[vdW-DF-cx] Ga2NiRh3 in #164, +2.25% shear deformation between [0001] and [11-20]: average DOS within approximately ±0.2 eV of the Fermi level = 0.971 states/eV per atom, spin polarisation of the electronic states near the Fermi level = -27.09 %, largest single-site spin moment (m_max) = 0.471 Bohr magnetons
[HSE12s+SOC] RhAu7 in #225, in the unit cell of Ir7Rh: average DOS within approximately ±0.2 eV of the Fermi level = 0.363 states/eV per atom